Calculated properties

| Formula | Symmetry | Case | Functional | Displacement d_max of the most displaced host atom [Å] |
|---|---|---|---|---|
| MgRhNiIn | F4̄3m | neutral H interstitial, 32 atoms/cell | r2SCAN | 0.094 |
| ZrSHCl | R3m | neutral Cl self-interstitial, 28 atoms/cell | r2SCAN+D3(BJ) | 0.525 |
| Ba₂TaRuO₆ | P4/mmm | neutral C interstitial, 30 atoms/cell | r2SCAN | 1.170 |
| Cd₆SnO₈ | Fm3̄m | neutral O self-interstitial, 30 atoms/cell | r2SCAN | 1.101 |
| In5NAs4 | I-4 | neutral In vacancy (next to 1 N), 30-atom cell | r2SCAN | 1.345 |
| CsMnCl₃ (caesium manganese chloride) | Pm3̄m | neutral O interstitial, 30 atoms/cell | r2SCAN | 0.729 |
| AgAl | P21/m | neutral O interstitial, 32-atom cell | r2SCAN | 0.427 |
| Cu₅Si₂S₇ | C2 | neutral N interstitial, 28 atoms/cell | r2SCAN | 0.718 |